Calculated properties

Task: estimate the r2SCAN result for Ni9IrZn2 (P4/mmm).
Answer: interband ε2 at 3 eV 12 and interband ε2 at 5 eV 5.9

Task: estimate the r2SCAN result for PdCu6Zn2 (C2/m).
Answer: interband ε2 at 0.5 eV 76, interband ε2 at 0.75 eV 32, interband ε2 at 1 eV 15, interband ε2 at 1.25 eV 6.9, interband ε2 at 1.5 eV 4.1 and interband ε2 at 2 eV 5.0

Task: estimate the r2SCAN result for Mg5Pd6Au (Immm).
Answer: interband ε2 at 3 eV 7.6 and interband ε2 at 5 eV 4.7

Q: What does r2SCAN give for CaNi2Cu4 (I4/mmm)?
A: The interband ε2 at 3 eV is 11 and the interband ε2 at 5 eV is 5.8.

Task: estimate the r2SCAN result for Mg2Cu2Zn (C2/c).
Answer: interband ε2 at 3 eV 7.7 and interband ε2 at 5 eV 3.2

Task: estimate the r2SCAN result for BaCu2In5 (Immm).
Answer: interband ε2 at 0.5 eV 57, interband ε2 at 0.75 eV 52, interband ε2 at 1 eV 42, interband ε2 at 1.25 eV 45, interband ε2 at 1.5 eV 43 and interband ε2 at 2 eV 28

Task: estimate the r2SCAN result for Ca2Pt7AlAs3 (I-4m2).
Answer: interband ε2 at 0.5 eV 39, interband ε2 at 0.75 eV 34, interband ε2 at 1 eV 37, interband ε2 at 1.25 eV 36, interband ε2 at 1.5 eV 30 and interband ε2 at 2 eV 22

Task: estimate the r2SCAN result for HfPt2Ag (I4/mmm).
Answer: interband ε2 at 0.5 eV 0.33, interband ε2 at 0.75 eV 2.0, interband ε2 at 1 eV 4.7, interband ε2 at 1.25 eV 18, interband ε2 at 1.5 eV 27 and interband ε2 at 2 eV 24

Q: What does r2SCAN give for SrPtZnGe2 (I-4m2)?
A: The interband ε2 at 0.5 eV is 35, the interband ε2 at 0.75 eV is 26, the interband ε2 at 1 eV is 19, the interband ε2 at 1.25 eV is 12, the interband ε2 at 1.5 eV is 7.7 and the interband ε2 at 2 eV is 12.

Q: What does r2SCAN give for MgPd6As2 (C2/m)?
A: The interband ε2 at 3 eV is 9.6 and the interband ε2 at 5 eV is 5.8.

Task: estimate the r2SCAN result for Ca2Rh3PtSn4 (P-4m2).
Answer: interband ε2 at 3 eV 8.2 and interband ε2 at 5 eV 5.8

Task: estimate the r2SCAN result for Sc2Ir5B4 (Fmmm).
Answer: interband ε2 at 0.5 eV 15, interband ε2 at 0.75 eV 12, interband ε2 at 1 eV 25, interband ε2 at 1.25 eV 21, interband ε2 at 1.5 eV 19 and interband ε2 at 2 eV 26